DFT results

We ran HSE06 on r2SCAN geometries on an In atom (bonded to 6 O at 2.13 to 2.24 Å) in amorphous InGaZnO₄ generated with a cooling rate of 270 K/ps (pristine, quenched model 4) (remark: such values missed their lab check, which had only other elements; a learned potential made the glass) and found that its C_Q (e²qQ/h) of ¹¹⁵In is -156 MHz.